Computed values

compound, symmetry, system, functional, result
SrGeF6, "Fm-3m, #225", -, r2SCAN, cell volume per atom 18.7 Å³ per atom
YRh2Sn, I4/mmm, +1.5% shear strain between [110] and [001], HSE06, computed band gap 0.00 eV
BaSrZn2O2S2, P3m1, -, HSE06+BSE, index of refraction at 589 nm (excitons included) 2.368
PtAlSn, "F-43m, #216", -, PET-OMat-S (machine-learned potential), ΔHf -0.64 eV atom⁻¹